Calculated properties

Compound; Case; Theory; Remark; Computed mean energy of the lowest minority-spin impurity band in the gap (above the valence band edge) [eV]; Computed bottom of the lowest minority-spin impurity band in the gap (above the valence band edge) [eV]; Computed top of the lowest minority-spin impurity band in the gap (above the valence band edge) [eV]; Filling of the lowest minority-spin impurity band in the gap [%]; Share on Ta of the lowest minority-spin impurity band in the gap [%]; Share on Ta's neighbors of the lowest minority-spin impurity band in the gap [%]
Zn₂SnO₄ (P₄₁₂₂) doped to 3.1×10²¹ cm⁻³ with Ta on the Zn sublattice (12.5% of sites); r2SCAN cell dimensions of the dopant-free crystal, periodic neutral dopants on 6-coordinate sites with O ligands, local point group 1, spin-orbit effects excluded; r2SCAN meta-GGA; "not checked against measurements; its carriers are neither clearly free nor bound"; 0.20; 0.08; 0.33; 100; 1; 9